r2SCAN+rVV10 run on Ag3PTe4 (P2_1), spin-paired calculation finished: ρ_calc = 6.22 g/cm³, cohesive energy per atom = 2.85 eV/atom
rev-vdW-DF2 run on Ta3NbSe2 (P4mm) finished: ρ_calc = 11.67 g/cm³, decomposition energy (negative if stable) = 6 meV per atom, DOS at the Fermi level = 0.60 per eV per atom
DFT-r2SCAN run on AuCa7Ce8H48Re8 (R3m) finished: ρ_calc = 6.63 g/cm³, decomposition energy (negative if stable) = 7 meV per atom, cohesive energy per atom = 3.65 eV/atom
rev-vdW-DF2 run on LaPTe4 (P-1) finished: ρ_calc = 5.73 g/cm³, decomposition energy (negative if stable) = 217 meV per atom, DOS at the Fermi level = 0.10 per eV per atom
r2SCAN+rVV10 run on InS6Sc3 (R3) finished: ρ_calc = 3.45 g/cm³, decomposition energy (negative if stable) = 41 meV per atom, cohesive energy per atom = 5.19 eV/atom
DFT-r2SCAN run on Bi3Ca3Rh2 (Cmcm) finished: ρ_calc = 7.75 g/cm³, decomposition energy (negative if stable) = 35 meV per atom, cohesive energy per atom = 3.70 eV/atom, DOS at the Fermi level = 0.47 per eV per atom
DFT-r2SCAN run on HfN4Zr2 (Pnma) finished: ρ_calc = 8.47 g/cm³, decomposition energy (negative if stable) = 50 meV per atom, cohesive energy per atom = 7.05 eV/atom
DFT-r2SCAN run on Ag3Ca3Ga8 (Immm) finished: ρ_calc = 6.14 g/cm³, decomposition energy (negative if stable) = -13 meV per atom, cohesive energy per atom = 3.11 eV/atom, DOS at the Fermi level = 0.26 per eV per atom
r2SCAN+rVV10 run on ZnF2 (Pbcn) finished: ρ_calc = 5.10 g/cm³, decomposition energy (negative if stable) = -2559 meV per atom, cohesive energy per atom = 3.74 eV/atom [observed: ZnF2 (P42/mnm): cohesive energy = 3.63 eV per atom (heats of formation); ZnF2 (tetragonal, P42/mnm): density = 4.9 g/cm³]
DFT-r2SCAN run on Hf2Rh5Sn (Pbam) finished: ρ_calc = 13.01 g/cm³, decomposition energy (negative if stable) = -111 meV per atom, cohesive energy per atom = 6.32 eV/atom, DOS at the Fermi level = 0.43 per eV per atom
DFT-r2SCAN run on SrTeO4 (strontium tellurate) (Pbcn) finished: ρ_calc = 5.01 g/cm³, decomposition energy (negative if stable) = -112 meV per atom, cohesive energy per atom = 4.53 eV/atom
r2SCAN+rVV10 run on Sn15Te16Ti (Im-3m) finished: ρ_calc = 6.41 g/cm³, decomposition energy (negative if stable) = 32 meV per atom, cohesive energy per atom = 3.32 eV/atom, DOS at the Fermi level = 0.01 per eV per atom
DFT-r2SCAN run on BaFe2Al9 (P6/mmm) finished: ρ_calc = 3.76 g/cm³, decomposition energy (negative if stable) = -11 meV per atom, cohesive energy per atom = 3.91 eV/atom, DOS at the Fermi level = 0.46 per eV per atom [observed: density = 3.64 g/cm³ (single crystal, measured density)]
HSEsol run on Mg8Sn7BAs16 (I-4) finished: ρ_calc = 4.49 g/cm³, decomposition energy (negative if stable) = 71 meV per atom
optB86b-vdW run on BrNPa (R-3m) finished: ρ_calc = 8.19 g/cm³, decomposition energy (negative if stable) = -154 meV per atom
r2SCAN+rVV10 run on Sc4BiS2 (Pnma) finished: ρ_calc = 5.22 g/cm³, decomposition energy (negative if stable) = 49 meV per atom, cohesive energy per atom = 5.13 eV/atom, DOS at the Fermi level = 0.51 per eV per atom
HSEsol run on Mg8SSb15Sn8 (C2) finished: ρ_calc = 4.70 g/cm³, decomposition energy (negative if stable) = 87 meV per atom
DFT-r2SCAN run on NiCuAl (P3m1) finished: ρ_calc = 7.06 g/cm³, decomposition energy (negative if stable) = 63 meV per atom, cohesive energy per atom = 4.43 eV/atom, DOS at the Fermi level = 0.43 per eV per atom
DFT-r2SCAN run on Mn2Si (I4/mmm) finished: ρ_calc = 6.38 g/cm³, decomposition energy (negative if stable) = 141 meV per atom, cohesive energy per atom = 3.91 eV/atom, DOS at the Fermi level = 0.30 per eV per atom [observed: Mn2Si (phase not stated): density = 6.2 g/cm³ (288 K)]
r2SCAN+rVV10 run on Sc4SiS2 (Cmcm) finished: ρ_calc = 3.37 g/cm³, decomposition energy (negative if stable) = 37 meV per atom, cohesive energy per atom = 5.49 eV/atom, DOS at the Fermi level = 0.65 per eV per atom
DFT-r2SCAN run on Cd3Zr2 (I4/mmm) finished: ρ_calc = 8.07 g/cm³, decomposition energy (negative if stable) = 2 meV per atom, cohesive energy per atom = 3.06 eV/atom, DOS at the Fermi level = 0.53 per eV per atom
DFT-r2SCAN run on Hf2GaN (P63/mmc) finished: ρ_calc = 11.90 g/cm³, decomposition energy (negative if stable) = 46 meV per atom, cohesive energy per atom = 6.30 eV/atom, DOS at the Fermi level = 0.29 per eV per atom
DFT-r2SCAN run on CoNi3O6 (R-3) finished: ρ_calc = 6.22 g/cm³, cohesive energy per atom = 4.71 eV/atom, DOS at the Fermi level = 0.36 per eV per atom
r2SCAN+rVV10 run on Al2MgN4Si (Pmn2_1) finished: ρ_calc = 3.22 g/cm³, decomposition energy (negative if stable) = 4 meV per atom, cohesive energy per atom = 5.71 eV/atom
DFT-r2SCAN run on Ni3RuSc4 (P4/mmm) finished: ρ_calc = 6.01 g/cm³, decomposition energy (negative if stable) = 6 meV per atom, cohesive energy per atom = 5.07 eV/atom, DOS at the Fermi level = 0.60 per eV per atom
DFT-r2SCAN run on Fe12P7Zr2 (P-6) finished: ρ_calc = 7.21 g/cm³, decomposition energy (negative if stable) = 9 meV per atom, cohesive energy per atom = 4.89 eV/atom, DOS at the Fermi level = 0.26 per eV per atom
vdW-DF-cx run on IrTe2 (P-3m1) finished: ρ_calc = 10.32 g/cm³, decomposition energy (negative if stable) = 27 meV per atom, DOS at the Fermi level = 0.58 per eV per atom [observed: density = 10.3 g/cm³ (X-ray density)]
DFT-r2SCAN run on ordered Sr0.875Ca0.125Ta4O11 (P312) finished: ρ_calc = 7.78 g/cm³, decomposition energy (negative if stable) = 0 meV per atom, cohesive energy per atom = 7.28 eV/atom
r2SCAN+rVV10 run on Li2GeTe3 (Cmc21) finished: ρ_calc = 4.30 g/cm³, decomposition energy (negative if stable) = 39 meV per atom, cohesive energy per atom = 3.04 eV/atom
DFT-r2SCAN run on Al3Ir2 (P-3m1) finished: ρ_calc = 10.00 g/cm³, decomposition energy (negative if stable) = 93 meV per atom, cohesive energy per atom = 5.86 eV/atom, DOS at the Fermi level = 0.55 per eV per atom
DFT-r2SCAN run on hübnerite (manganese tungsten oxide) finished: ρ_calc = 7.35 g/cm³, decomposition energy (negative if stable) = -89 meV per atom, cohesive energy per atom = 6.06 eV/atom [observed: density = 7.18 g/cm³ (huebnerite)]
DFT-r2SCAN run on olivine-type Er2S4Zn finished: ρ_calc = 5.37 g/cm³, decomposition energy (negative if stable) = 13 meV per atom